Q: What does rev-vdW-DF2 give for antimony adatom on a free-standing trigonal-prismatic (2H) WS2 monolayer (remark: not checked against measurements)?
A: The binding energy of the free neutral atom to the sheet (positive if bound) is 0.29 eV.